Calculated properties

## Pb$_6$S$_2$SeTe$_3$ in C2
r²SCAN results
lattice constant a: 7.715 Å
lattice constant b: 13.41 Å
lattice constant c: 7.719 Å

## YSc$_4$ in I4/mmm
HSE06 results
remark: doubtful: it includes the strain energy of another functional's geometry
formation energy: 0.09 eV per atom

## Ti$_2$Cr$_2$C$_3$ in C2/m
HSE06 results
density of states within about 0.2 eV of the Fermi level: 0.486 states/eV per atom

## Ga$_3$BNP$_3$ in Amm2, neutral gallium on the boron site (Ga$_\text{B}$), 48 atoms per supercell
PBEsol results
computed gap between filled and empty levels: 0.000 eV

## YAlSi in I41md, (110) surface, 4.3 Å film
LDA results
surface energy: 1.37 J/m²

## Hf4Ti2Al3C3 in C2/c, neutral C vacancy (site 1 of 2), 24-atom cell, from the pure elements
HSE06 results
remark: doubtful: it includes the strain energy of another functional's geometry
formation energy: 3.40 eV

## BeCd$_2$SeTe$_2$(0 1 0) surface in Imm2, 8.5 Å thick film
HSEsol results
electron affinity: 3.58 eV

## Zr$_6$C$_2$N in P4$_2$/mnm
BEEF-vdW results
density of states within about 0.4 eV of the Fermi level: 0.645 states/eV per atom